Computed values

* ordered Ti₃Te₀.₅Se₁.₅ [Amm2, No. 38]: r2SCAN+rVV10 lowest q = 0 optical phonon frequency ν_opt (minus sign if imaginary) 77.63 cm⁻¹
* Cs₄Br₂IClF₄ [Amm2, No. 38]: r2SCAN lowest q = 0 optical phonon frequency ν_opt (minus sign if imaginary) 28.94 cm⁻¹, mean electronic dielectric constant ε_∞ 2.710, direction-averaged n(0) 1.646
* PdNiO₂ [R3̄m, No. 166], ε_biax = -1% in the (0001) plane: MACE-MPA-0 (machine-learned potential) lowest q = 0 optical phonon frequency ν_opt (minus sign if imaginary) 108.8 cm⁻¹
* Al4AsSb3 [P3m1]: PET-OMat-S (machine-learned potential) lowest q = 0 optical phonon frequency ν_opt (minus sign if imaginary) 42.16 cm⁻¹, lattice thermal conductivity (κ_xx + κ_yy + κ_zz)/3 at 300 K 23.04 W/m·K, lattice thermal conductivity perpendicular to the c axis at 300 K 25.18 W/m·K, lattice thermal conductivity parallel to c (300 K) 18.75 W/m·K, average lattice thermal conductivity of the isotopically pure crystal at 300 K 23.38 W/m·K
* Ta₂VCrCo₂ [C2/m, No. 12]: PBEsol lowest q = 0 optical phonon frequency ν_opt (minus sign if imaginary) 99.05 cm⁻¹
* TiOs2Sn [Fm-3m]: r2SCAN lowest q = 0 optical phonon frequency ν_opt (minus sign if imaginary) 178.4 cm⁻¹
* LuTaGe₄ [Amm2, No. 38]: r2SCAN lowest q = 0 optical phonon frequency ν_opt (minus sign if imaginary) 75.69 cm⁻¹
* GeS2 [I-42d], +2.4% biaxial strain in the (110) plane, other dimensions held: HSE06 lowest q = 0 optical phonon frequency ν_opt (minus sign if imaginary) 90.67 cm⁻¹